Calculated properties

At the r2SCAN level, In2IrO5 (space group C2/m) shows a density of 8.56 g/cm³, an energy above competing phases of 119 meV/atom and a cohesive energy of 4.66 eV/atom.
At the r2SCAN level, YRhH6 (space group R-3m) shows a density of 4.90 g/cm³ and a cohesive energy of 3.35 eV/atom.
According to r2SCAN, MnCoRhSb (space group F-43m) has a density of 9.58 g/cm³, an energy above competing phases of 49 meV/atom, a cohesive energy of 4.31 eV/atom and a states at Fermi level of 0.19 per eV per atom.
At the r2SCAN+rVV10 level, W3S7 (space group C2) shows a density of 6.47 g/cm³, an energy above competing phases of 11 meV/atom and a cohesive energy of 5.49 eV/atom.
According to r2SCAN+rVV10, NiCoMoS4 (space group I-4) has a density of 5.16 g/cm³, an energy above competing phases of 42 meV/atom, a cohesive energy of 4.71 eV/atom and a states at Fermi level of 0.25 per eV per atom.
According to r2SCAN+U, Ca2MnWO6 (space group P21/c) has a density of 5.72 g/cm³ and an energy above competing phases of -18 meV/atom.
When MgSe (phase not stated) is measured, the density is 4.21 g/cm³ and the cohesive energy is 662 kJ/mol (heats of formation). According to r2SCAN+rVV10, zinc-blende MgSe (space group F-43m) has a density of 3.29 g/cm³, an energy above competing phases of 24 meV/atom and a cohesive energy of 3.71 eV/atom.
According to r2SCAN+U, CuNiCoFeO4 (space group P21/m) has a density of 5.99 g/cm³ and an energy above competing phases of 32 meV/atom.
In the lab, Mn3Si (low temperature form, Fm-3m) shows a density of 6.71 g/cm³ (pycnometry). According to r2SCAN, Mn3Si (space group Pm-3n) has a density of 6.29 g/cm³, an energy above competing phases of 111 meV/atom, a cohesive energy of 3.76 eV/atom and a states at Fermi level of 0.64 per eV per atom.
According to r2SCAN, Pa2CrSi2 (space group Amm2) has a density of 9.74 g/cm³, an energy above competing phases of -23 meV/atom, a cohesive energy of 5.55 eV/atom and a states at Fermi level of 0.98 per eV per atom.
According to r2SCAN+rVV10, AgSbTe (space group Pnma) has a density of 6.07 g/cm³, an energy above competing phases of 64 meV/atom, a cohesive energy of 2.84 eV/atom and a states at Fermi level of 0.08 per eV per atom.
At the r2SCAN level, Y2ZnS4 (space group Pnma) shows a density of 3.67 g/cm³, an energy above competing phases of 17 meV/atom and a cohesive energy of 5.06 eV/atom.
At the r2SCAN+rVV10 level, Au2SnO4 (space group C2) shows a density of 10.44 g/cm³, an energy above competing phases of 53 meV/atom and a cohesive energy of 4.08 eV/atom.
In the lab, ZnAl2Se4 (chalcopyrite type, I-4) shows a density of 4.37 g/cm³. According to r2SCAN, ZnAl2Se4 (space group Cm) has a density of 3.57 g/cm³, an energy above competing phases of 154 meV/atom and a cohesive energy of 3.52 eV/atom.
According to r2SCAN+rVV10, MoSbO5 (space group P21/c) (no spin) has a density of 6.17 g/cm³, a cohesive energy of 5.07 eV/atom and a states at Fermi level of 0.293 per eV per atom.
At the r2SCAN level, Mn2Fe2Co (space group R-3m) shows a density of 7.35 g/cm³, an energy above competing phases of 203 meV/atom, a cohesive energy of 4.04 eV/atom and a states at Fermi level of 0.53 per eV per atom.
At the r2SCAN+rVV10 level, Be3Sb2P4 (space group P-1) shows a density of 3.76 g/cm³, an energy above competing phases of 59 meV/atom and a states at Fermi level of 0.03 per eV per atom.
At the r2SCAN level, WCuSi (space group C2/m) shows a density of 11.57 g/cm³, an energy above competing phases of 38 meV/atom, a cohesive energy of 5.63 eV/atom and a states at Fermi level of 0.24 per eV per atom.
According to r2SCAN, Ba2BiCoO6 (space group I4/mmm) has a density of 7.51 g/cm³, an energy above competing phases of 72 meV/atom and a cohesive energy of 4.76 eV/atom.
At the r2SCAN level, Al2WN4 (space group Cmmm) shows a density of 6.59 g/cm³, an energy above competing phases of 327 meV/atom, a cohesive energy of 5.71 eV/atom and a states at Fermi level of 0.11 per eV per atom.
According to r2SCAN, Mo5O14Cl2 (space group Cm) has a density of 3.96 g/cm³, an energy above competing phases of 29 meV/atom and a cohesive energy of 5.29 eV/atom.
At the r2SCAN level, Mg2Sn3O8 (space group P63mc) shows a density of 5.61 g/cm³, an energy above competing phases of 67 meV/atom and a cohesive energy of 4.91 eV/atom.
According to r2SCAN, V3BC2 (space group C2) (no spin) has a density of 5.57 g/cm³, a cohesive energy of 6.57 eV/atom and a states at Fermi level of 0.445 per eV per atom.
Experiment gives Cu2S (P43212) a density of 5.93 g/cm³ (tetragonal, quenched high-pressure form, specific gravity). Experiment gives Cu2S (phase not stated) a cohesive energy of 3.55 eV per atom (heats of formation). According to r2SCAN, Cu2S (space group P43212) has a density of 6.06 g/cm³, an energy above competing phases of 24 meV/atom and a cohesive energy of 3.77 eV/atom.
According to r2SCAN+U, CuCoF3 (space group C2/m) has a density of 5.19 g/cm³ and an energy above competing phases of 195 meV/atom.
At the r2SCAN level, K2Nb4O11 (space group C2/c) shows a density of 4.91 g/cm³ and a cohesive energy of 6.29 eV/atom.
At the r2SCAN+U level, Ca4V3O7 (space group Immm) shows a density of 3.99 g/cm³ and an energy above competing phases of 151 meV/atom.
According to r2SCAN, Ti4In3B2 (space group Pm) has a density of 6.48 g/cm³, an energy above competing phases of 59 meV/atom, a cohesive energy of 4.76 eV/atom and a states at Fermi level of 0.39 per eV per atom.
According to r2SCAN+rVV10, Zr2SnO5 (space group Pnma) has a density of 5.97 g/cm³, an energy above competing phases of 68 meV/atom and a cohesive energy of 6.86 eV/atom.
At the r2SCAN level, HfFe4Si2 (space group P42/mnm) (no spin) shows a density of 8.96 g/cm³, a cohesive energy of 5.06 eV/atom and a states at Fermi level of 1.202 per eV per atom.
According to r2SCAN+U, Li3Ni2RuO6 (space group C2) has a density of 5.22 g/cm³ and an energy above competing phases of 6 meV/atom.
According to r2SCAN+rVV10, Pb3Se4 (space group C2) has a density of 7.74 g/cm³, an energy above competing phases of 8 meV/atom and a cohesive energy of 3.44 eV/atom.